Crystal  Case  Functional  Remark  Result
a free-standing (100) film of 6 cation layers cut from antipolar orthorhombic (Pbca) HfO2  indexed on a 10.0 × 5.2 × 5.0 Å cell, with 1 × (O added as a peroxide) on each face per 26 Å² cell  r²SCAN+rVV10  not checked against measurements  average bond length in cation layer 1 from the surface (averaged over both surfaces) 2.117 Å; average bond length in cation layer 2 from the surface (averaged over both surfaces) 2.108 Å; average bond length in cation layer 3 from the surface (averaged over both surfaces) 2.131 Å
freestanding ZrO2 membrane with (100) faces and 4 cation layers, derived from the tetragonal P42/nmc polymorph  Miller indices referred to a 3.6 × 3.6 × 5.2 Å cell, clean surface  r²SCAN+rVV10  not checked against measurements; the film left that phase as it relaxed, and what it became depends on the search  average bond length in cation layer 1 from the surface (averaged over both surfaces) 2.113 Å; average bond length in cation layer 2 from the surface (averaged over both surfaces) 2.134 Å